With r2SCAN, we obtain for V₈N in P4₂/mnm (at 600 K) an upper cut-off frequency enclosing 50% of the integrated spectral thermal conductivity κ(ω) for 100 nm grains of 154 cm-1 and an upper cut-off frequency enclosing 90% of the integrated spectral thermal conductivity κ(ω) for 100 nm grains of 236 cm-1.
With r²SCAN+U, we obtain for Sr6ScCr(BO3)6 in R-3 (at 600 K) an upper cut-off frequency enclosing 50% of the integrated spectral thermal conductivity κ(ω) for 100 nm grains of 61 cm-1 and an upper cut-off frequency enclosing 90% of the integrated spectral thermal conductivity κ(ω) for 100 nm grains of 228 cm-1.
With r2SCAN, we obtain for Al2AsP in P-4m2 (at 300 K) an upper cut-off frequency enclosing 50% of the integrated spectral thermal conductivity κ(ω) for 100 nm grains of 113 cm-1 and an upper cut-off frequency enclosing 90% of the integrated spectral thermal conductivity κ(ω) for 100 nm grains of 204 cm-1.
With r²SCAN+U, we obtain for MnAlO(PO₄) in P2₁/c (at 600 K) an upper cut-off frequency enclosing 50% of the integrated spectral thermal conductivity κ(ω) for 100 nm grains of 67 cm-1 and an upper cut-off frequency enclosing 90% of the integrated spectral thermal conductivity κ(ω) for 100 nm grains of 276 cm-1.
With r²SCAN+U, we obtain for ZnMnFe₄O₈ in F4̄3m (at 300 K) an upper cut-off frequency enclosing 50% of the integrated spectral thermal conductivity κ(ω) for 100 nm grains of 94 cm-1 and an upper cut-off frequency enclosing 90% of the integrated spectral thermal conductivity κ(ω) for 100 nm grains of 241 cm-1.
With r2SCAN, we obtain for EuMoO₄F in P2₁/c (at 300 K) an upper cut-off frequency enclosing 50% of the integrated spectral thermal conductivity κ(ω) for 100 nm grains of 52 cm-1 and an upper cut-off frequency enclosing 90% of the integrated spectral thermal conductivity κ(ω) for 100 nm grains of 337 cm-1.
With r2SCAN, we obtain for RhAsP in P2₁/c (at 300 K) an upper cut-off frequency enclosing 50% of the integrated spectral thermal conductivity κ(ω) for 100 nm grains of 117 cm-1 and an upper cut-off frequency enclosing 90% of the integrated spectral thermal conductivity κ(ω) for 100 nm grains of 190 cm-1.
Calculations on In₃O₂F₅ in Pnma (at 600 K) with r2SCAN yield an upper cut-off frequency enclosing 50% of the integrated spectral thermal conductivity κ(ω) for 100 nm grains of 71 cm-1 and an upper cut-off frequency enclosing 90% of the integrated spectral thermal conductivity κ(ω) for 100 nm grains of 235 cm-1.
With r2SCAN, we obtain for Dy₂CuB₈O₁₆ in P2₁/c (at 300 K) an upper cut-off frequency enclosing 50% of the integrated spectral thermal conductivity κ(ω) for 100 nm grains of 86 cm-1 and an upper cut-off frequency enclosing 90% of the integrated spectral thermal conductivity κ(ω) for 100 nm grains of 468 cm-1.
With r2SCAN, we obtain for Au3SbS3 in R3c (at 300 K) an upper cut-off frequency enclosing 50% of the integrated spectral thermal conductivity κ(ω) for 100 nm grains of 29 cm-1 and an upper cut-off frequency enclosing 90% of the integrated spectral thermal conductivity κ(ω) for 100 nm grains of 92 cm-1.
With r²SCAN+rVV10, we obtain for Sr₃CaS₄ in Cmmm (at 600 K) an upper cut-off frequency enclosing 50% of the integrated spectral thermal conductivity κ(ω) for 100 nm grains of 78 cm-1 and an upper cut-off frequency enclosing 90% of the integrated spectral thermal conductivity κ(ω) for 100 nm grains of 155 cm-1.
With r2SCAN, we obtain for SrPbGeO₄ in P2₁2₁2₁ (at 300 K) an upper cut-off frequency enclosing 50% of the integrated spectral thermal conductivity κ(ω) for 100 nm grains of 38 cm-1 and an upper cut-off frequency enclosing 90% of the integrated spectral thermal conductivity κ(ω) for 100 nm grains of 182 cm-1.
With r2SCAN, we obtain for Ba₅Re₃O₁₅Cl in P6₃cm (at 300 K) an upper cut-off frequency enclosing 50% of the integrated spectral thermal conductivity κ(ω) for 100 nm grains of 34 cm-1 and an upper cut-off frequency enclosing 90% of the integrated spectral thermal conductivity κ(ω) for 100 nm grains of 371 cm-1.
Calculations on francisite-type BiCu₃O₂(SeO₃)₂I (at 300 K) with r²SCAN+rVV10 yield an upper cut-off frequency enclosing 50% of the integrated spectral thermal conductivity κ(ω) for 100 nm grains of 44 cm-1 and an upper cut-off frequency enclosing 90% of the integrated spectral thermal conductivity κ(ω) for 100 nm grains of 236 cm-1.
With r²SCAN+rVV10, we obtain for orthorhombic SiAs₂ in Pbam (at 600 K) an upper cut-off frequency enclosing 50% of the integrated spectral thermal conductivity κ(ω) for 100 nm grains of 71 cm-1 and an upper cut-off frequency enclosing 90% of the integrated spectral thermal conductivity κ(ω) for 100 nm grains of 134 cm-1.
Calculations on ZnAuF₅ in P1̄ (at 300 K) with r2SCAN yield an upper cut-off frequency enclosing 50% of the integrated spectral thermal conductivity κ(ω) for 100 nm grains of 52 cm-1 and an upper cut-off frequency enclosing 90% of the integrated spectral thermal conductivity κ(ω) for 100 nm grains of 203 cm-1.